compound	symmetry	case	theory	result
MgH₄O₂Cl₂	C2/m, #12	+1.12% [001]/[010] shear strain	DFT (PBE)	E_strained − E_unstrained 0.022 meV atom⁻¹; shear stress τ 0.006 GPa
rutile (titanium dioxide)	-	ε_[001] = -1.5%, uniaxial	DFT (PBEsol)	E_strained − E_unstrained 2.907 meV atom⁻¹; uniaxial stress (tension positive) -6.118 GPa
InAlO₃	R3, #146	under biaxial strain of +1.5% in the (0001) plane	MACE-MPA-0 (machine-learned potential)	E_strained − E_unstrained 6.646 meV atom⁻¹; mean biaxial stress (tension positive) 6.220 GPa
Ag₂TaNbO₆	R3, #146	under biaxial strain of +2% in the (0001) plane	DFT (PBE)	E_strained − E_unstrained 6.000 meV atom⁻¹; mean biaxial stress (tension positive) 3.932 GPa
CdHgTe2	Pmc21	+3.6% uniaxial strain along [100], other dimensions held	DFT (r2SCAN)	E_strained − E_unstrained 7.648 meV atom⁻¹; uniaxial stress (tension positive) 1.969 GPa
carbon	-	sheet, uniaxial ΔL/L_0 = +1.2% along the in-plane direction orthogonal to a shortest lattice vector	PET-OMAD-S (machine-learned potential)	E_strained − E_unstrained 3.866 meV atom⁻¹; uniaxial membrane stress (negative in compression) 3.918 N/m
zirconium nitride	P6₃/mmc, #194	under biaxial strain of +3% in the (0001) plane	PET-MAD-S 1.6 (machine-learned potential)	E_strained − E_unstrained 32.55 meV atom⁻¹; mean biaxial stress (tension positive) 13.54 GPa
AgBiCrMoO₈	I4̄, #82	under biaxial strain of -3% in the (110) plane	DFT (PBE)	E_strained − E_unstrained 8.152 meV atom⁻¹; mean biaxial stress (tension positive) -3.191 GPa